Calculated properties

[HSE] CsZnInCl₄ (P2₁/m): calculated band gap E_g = 3.68 eV
[GW (G0W0@r2SCAN)] CaCu2O4 (Pbcm): calculated band gap E_g = 1.94 eV
[r2SCAN+U+rVV10] TiOSCl6 (P-1): calculated band gap E_g = 2.74 eV
[HSE] PbFeGe3O7(OH)2·H2O (P21/m): calculated band gap E_g = 3.17 eV
[HSE] Na3Ce2NpN6 (C2/m): calculated band gap E_g = 2.41 eV
[HSE] C8H6EuNO8 (P-1): calculated band gap E_g = 2.81 eV
[HSE] Li₄Yb(BO₃)₂ (Pnnm): calculated band gap E_g = 1.91 eV
[r²SCAN] Na₃LiAg₄F₈ (C2/m): calculated band gap E_g = 1.81 eV
[HSE] YAuOSe (P2₁): calculated band gap E_g = 2.69 eV
[r²SCAN] EuTl₂ (P6₃/mmc): calculated band gap E_g = 0.00 eV
[r²SCAN] LaMnFeC₂ (I4̄m2): calculated band gap E_g = 0.00 eV
[r²SCAN] LiNp₂MoO₈ (Cmmm): calculated band gap E_g = 0.22 eV